formula  symmetry  system  method  remark  calculated max. energy gap near EF [eV]
SrMnTeO₆  P312  neutral manganese self-interstitial, cell size N_atoms = 27  TASK  doubtful  0.733